Computed values

3R-moly disulfide (#160), Cᵢ | DD-RSH-CAM | C–S nearest-neighbour bond length for charge 0: 1.63 Å
C atom adsorbed on the surface of a freestanding 1T-SnS₂ monolayer | HSE06 (remark: the same atoms are lower as another defect; such sites, shapes and spins missed their lab check) | d(C–S) to the nearest neighbour at q = -1: 1.62 Å | z(C) − z(outer atomic plane), charge state q = -1: 0.62 Å | Bader (QTAIM) charge of the C atom, q = -1: -0.66 e | total magnetic moment (spin only) in charge state -2: 0.0 μB | d(C–S) to the nearest neighbour at q = -2: 1.59 Å | z(C) − z(outer atomic plane), charge state q = -2: 0.61 Å